Simulation summary

When cubic Na₂S ((001) in-plane biaxial strain of +2%) is calculated with DFT (LDA), the E_strain is 3.717 meV atom⁻¹ and the mean in-plane stress σ∥ (positive = tensile) is 1.324 GPa.

We ran PET-OMat-S (machine-learned potential) on w-BN (P6₃mc, #186) (+2% (101̄0) biaxial strain, out-of-plane dimension fixed) and found that its E_strain is 14.02 meV atom⁻¹ and its mean in-plane stress σ∥ (positive = tensile) is 18.10 GPa.

We ran MEAM (force field) on Pd (Fm3̄m, #225) ((001) in-plane biaxial strain of +0.75%) and found that its E_strain is 0.713 meV atom⁻¹ and its mean in-plane stress σ∥ (positive = tensile) is 1.015 GPa.

We ran RPBE+D3 on stishovite (SiO₂) (-1% uniaxial strain parallel to [100]) and found that its E_strain is 0.843 meV atom⁻¹ and its longitudinal stress in uniaxial tension (+) or compression (−) is -3.004 GPa.